Calculated properties

Compound & System & Method & Result \\
\hline
clean (110) surface of tungsten & tris(dimethylamino)silane adsorbed on a full inhibitor layer of butanethiol (bound by BuSH → C4H9* + S* + ½ H2; 2.7 per nm²), less one molecule per cell,, 1.48 nm² supercell & r2SCAN+rVV10 & shortest distance from the molecule's H to the surface's W 2.60 Å; height of the precursor's Si above the undisturbed layer's top heavy atom 0.9 Å; net Bader charge of the adsorbed molecule -0.03 e \\
bare WC(0001), ending in W & H2 adsorbed, 0.88 nm² supercell & r2SCAN+rVV10 & shortest distance from the molecule's H to the surface's W 1.90 Å; elongation of the molecule's most stretched H-H bond on adsorption 14 %; net Bader charge of the adsorbed molecule -0.13 e \\